- Be2CdS5Zn2 (space group #160): r²SCAN effective mass of electrons 0.27 m₀
- HfSiGe2O8 (space group Cmmm), on the lattice of HfTiGe2O8: r2SCAN+SOC calculated Eg^dir 2.416 eV
- CGe2Si (space group #25), -1.5% biaxial strain in the (001) plane: r²SCAN (remark: doubtful: the k-mesh, or the interpolation on it, may be too coarse) lattice parameter a 3.150 Å, b 3.710 Å, cell length c 5.347 Å, density ρ 4.926 g/cm3, mean nearest-neighbour distance 2.053 Å, shortest Si nearest-neighbour distance 1.888 Å
- Sn5Se3Te2 (space group C2/m): PBEsol ΔHf -0.38 eV/atom
- wurtzite magnesium telluride: r²SCAN min. optical phonon freq. at Γ (imag. as negative) 41.86 1/cm, directionally averaged lattice thermal conductivity κL at 300 K 16.19 W/m·K, κL (⊥ c, 300 K) 15.13 W/m·K, c-axis κ_lat at 300 K 18.31 W/m·K, κl,avg (300 K, no isotope scattering) 17.12 W/m·K
- Fe2S4Sr (space group #87), on the lattice of BaFe2S4: r²SCAN net magnetization 0.00 μB/atom
- Cl7RbSc2 (space group #65), -3% biaxial strain in the (001) plane: PET-OMat-S (machine-learned potential) average volume per atom 25.7 Å³ per atom
- Pt3VY2 (space group #166): PBEsol min. optical phonon freq. at Γ (imag. as negative) 69.47 1/cm
- S5Se5Sn2Ti3 (space group #156), at 8 GPa: r2SCAN+SOC calculated bandgap energy 0.00 eV
- CaMn2Sb2 (space group P21/m): PBEsol ΔHf -0.25 eV/atom
- Mg2CdSc6Zn3 (space group Cmmm): PET-MAD-S 1.6 (machine-learned potential) average volume per atom 20.5 Å³ per atom
- BeCdS4Zn2 (space group #121): HSE06 density ρ 4.052 g/cm3, mean nearest-neighbour distance 2.231 Å, lattice parameter a 5.444 Å, cell length c 10.52 Å, average distance from the Cd site to its 4 nearest neighbors 2.526 Å
- o-hafnium oxide (space group #29), +2.4% shear strain between [100] and [010]: r²SCAN static dielectric constant ε0 21.8; vs observed: HfO2 (orthorhombic ferroelectric, Pca21): static permittivity = 30 (approximate value, polycrystalline film)
- S2Sc3Se (space group #63): PBEsol bulk elastic modulus 102 GPa
- AlCuPd2 (space group #225): PBEsol+SOC average DOS within approximately ±0.2 eV of the Fermi level 0.427 states/eV per atom
- AuCoSn2 (space group #164): PBEsol orientationally averaged ρλ figure of merit 10.15 10⁻¹⁶ Ω m², ab-plane ρ × λ 7.908 10⁻¹⁶ Ω m², bulk resistivity × MFP, c direction 23.51 10⁻¹⁶ Ω m², Hill-averaged Poisson ratio 0.324, polycrystalline longitudinal sound velocity 4.129 km/s, vt (polycrystal) 2.109 km/s